[r2SCAN+rVV10] amorphous Si–B–O–N (33.3 at.% Si, 2.1 at.% B, 54.3 at.% O and 10.3 at.% N) (remark: a learned potential made the glass): dens. = 2.351 g/cm³, Young's modulus = 89.9 GPa, mean cationic coordination number ⟨CN⟩ = 3.94, average bond distance = 1.634 Å, energy of formation ΔE_f = -2.56 eV/atom
[r2SCAN+rVV10] amorphous Y18.4Nb8.1Al7.4La2.9O63.2 (remark: a learned potential made the glass): dens. = 5.004 g/cm³, Young's modulus = 114 GPa, mean cationic coordination number ⟨CN⟩ = 6.07, average bond distance = 2.182 Å, energy of formation ΔE_f = -3.52 eV/atom
[r2SCAN+rVV10] amorphous Ta16.5Ti11Si3.1O69.4 (remark: a learned potential made the glass): dens. = 6.070 g/cm³, Young's modulus = 107 GPa, mean cationic coordination number ⟨CN⟩ = 5.56, average bond distance = 1.930 Å, energy of formation ΔE_f = -3.10 eV/atom
[r2SCAN+rVV10] amorphous B25.6Ge6Si6O62.4 (remark: a learned potential made the glass): dens. = 2.341 g/cm³, Young's modulus = 35.2 GPa, mean cationic coordination number ⟨CN⟩ = 3.32, average bond distance = 1.490 Å, energy of formation ΔE_f = -2.45 eV/atom
[r2SCAN+rVV10] amorphous Sn18.2In13.5Ga4.7O63.6 (remark: a learned potential made the glass): dens. = 6.574 g/cm³, Young's modulus = 118 GPa, mean cationic coordination number ⟨CN⟩ = 5.69, average bond distance = 2.084 Å, energy of formation ΔE_f = -1.80 eV/atom
[r2SCAN+rVV10] amorphous Ge26.3Zr4Ti3O66.7 (remark: a learned potential made the glass): dens. = 3.790 g/cm³, Young's modulus = 46.2 GPa, mean cationic coordination number ⟨CN⟩ = 4.35, average bond distance = 1.812 Å, energy of formation ΔE_f = -2.08 eV/atom
[r2SCAN+rVV10] amorphous Si–Al–O–N (38.4 at.% Si, 4.3 at.% Al, 5.7 at.% O and 51.6 at.% N) (remark: a learned potential made the glass): dens. = 3.011 g/cm³, Young's modulus = 237 GPa, mean cationic coordination number ⟨CN⟩ = 4.03, average bond distance = 1.747 Å, energy of formation ΔE_f = -1.25 eV/atom
[r2SCAN+rVV10] amorphous AsTeSe (atomic ratio As:Te:Se = 40:34:26) (remark: a learned potential made the glass): dens. = 4.994 g/cm³, Young's modulus = 16.3 GPa, mean coordination number = 2.45, average bond distance = 2.560 Å, energy of formation ΔE_f = 0.0505 eV/atom
[r2SCAN+rVV10] amorphous Si17.7Al12.8Ti5O64.5 (remark: a learned potential made the glass): dens. = 2.706 g/cm³, Young's modulus = 89.9 GPa, mean cationic coordination number ⟨CN⟩ = 4.25, average bond distance = 1.720 Å, energy of formation ΔE_f = -3.05 eV/atom
[a learned potential] amorphous GaSiAsSe (atomic ratio Ga:Si:As:Se = 11:11.5:24:53.5): dens. = 4.039 g/cm³, number density of atoms = 34.20 atoms/nm³, mean coordination number = 2.774
[r2SCAN+rVV10] amorphous Sn39In22Zn22Al17 oxide (remark: a learned potential made the glass): dens. = 5.942 g/cm³, Young's modulus = 117 GPa, mean cationic coordination number ⟨CN⟩ = 5.26, average bond distance = 2.033 Å, energy of formation ΔE_f = -1.96 eV/atom
[r2SCAN+rVV10] amorphous Hf30.5Al3.4O66.1 (remark: a learned potential made the glass): dens. = 8.974 g/cm³, Young's modulus = 149 GPa, mean cationic coordination number ⟨CN⟩ = 6.26, average bond distance = 2.085 Å, energy of formation ΔE_f = -3.68 eV/atom
[r2SCAN+rVV10] amorphous Ge41Te59 (remark: a learned potential made the glass): dens. = 5.516 g/cm³, Young's modulus = 27.0 GPa, mean coordination number = 2.84, average bond distance = 2.704 Å, energy of formation ΔE_f = 0.0546 eV/atom
[r2SCAN+rVV10] amorphous AsS (atomic ratio As:S = 18:82) (remark: a learned potential made the glass): dens. = 2.443 g/cm³, Young's modulus = 10.7 GPa, mean coordination number = 2.17, average bond distance = 2.168 Å, energy of formation ΔE_f = 0.0216 eV/atom
[r2SCAN+rVV10] amorphous GeSbSe (atomic ratio Ge:Sb:Se = 8:40:52) (remark: a learned potential made the glass): dens. = 5.182 g/cm³, Young's modulus = 21.0 GPa, mean coordination number = 2.66, average bond distance = 2.634 Å, energy of formation ΔE_f = -0.138 eV/atom
[r2SCAN+rVV10] amorphous Zr–Hf–Y–O–N (23.2 at.% Zr, 10.6 at.% Hf, 5.5 at.% Y, 30.3 at.% O and 30.3 at.% N) (remark: a learned potential made the glass): dens. = 6.709 g/cm³, Young's modulus = 145 GPa, mean cationic coordination number ⟨CN⟩ = 5.87, average bond distance = 2.177 Å, energy of formation ΔE_f = -2.67 eV/atom
[r2SCAN+rVV10] amorphous Si–Ca–O–N (21.8 at.% Si, 20.1 at.% Ca, 47.1 at.% O and 11 at.% N) (remark: a learned potential made the glass): dens. = 2.871 g/cm³, Young's modulus = 84.1 GPa, mean cationic coordination number ⟨CN⟩ = 5.03, average bond distance = 2.097 Å, energy of formation ΔE_f = -2.83 eV/atom
[r2SCAN+rVV10] amorphous Si–Sr–Al–O–N (20.7 at.% Si, 12.2 at.% Sr, 7.7 at.% Al, 48.2 at.% O and 11.3 at.% N) (remark: a learned potential made the glass): dens. = 3.312 g/cm³, Young's modulus = 84.3 GPa, mean cationic coordination number ⟨CN⟩ = 4.87, average bond distance = 2.096 Å, energy of formation ΔE_f = -2.78 eV/atom
[r2SCAN+rVV10] amorphous Hf26Si3Ge1.7Te2.7O66.7 (remark: a learned potential made the glass): dens. = 8.107 g/cm³, Young's modulus = 129 GPa, mean cationic coordination number ⟨CN⟩ = 5.84, average bond distance = 2.059 Å, energy of formation ΔE_f = -3.33 eV/atom
[r2SCAN+rVV10] amorphous Ti17.4Ta13.7O68.9 (remark: a learned potential made the glass): dens. = 5.901 g/cm³, Young's modulus = 109 GPa, mean cationic coordination number ⟨CN⟩ = 5.69, average bond distance = 1.955 Å, energy of formation ΔE_f = -3.16 eV/atom
[r2SCAN+rVV10] amorphous Si50Al40Ti10 oxide (remark: a learned potential made the glass): dens. = 2.728 g/cm³, Young's modulus = 96.5 GPa, mean cationic coordination number ⟨CN⟩ = 4.21, average bond distance = 1.717 Å, energy of formation ΔE_f = -3.05 eV/atom
[r2SCAN+rVV10] amorphous Y13.1Ti11Hf6.7Si4.6O64.5 (remark: a learned potential made the glass): dens. = 5.287 g/cm³, Young's modulus = 119 GPa, mean cationic coordination number ⟨CN⟩ = 5.91, average bond distance = 2.102 Å, energy of formation ΔE_f = -3.57 eV/atom
[r2SCAN+rVV10] amorphous AsTeSe (atomic ratio As:Te:Se = 40:42:18) (remark: a learned potential made the glass): dens. = 5.075 g/cm³, Young's modulus = 17.6 GPa, mean coordination number = 2.43, average bond distance = 2.586 Å, energy of formation ΔE_f = 0.0733 eV/atom
[r2SCAN+rVV10] amorphous GeAsS (atomic ratio Ge:As:S = 35:30:35) (remark: a learned potential made the glass): dens. = 3.991 g/cm³, Young's modulus = 33.3 GPa, mean coordination number = 2.99, average bond distance = 2.380 Å, energy of formation ΔE_f = -0.0813 eV/atom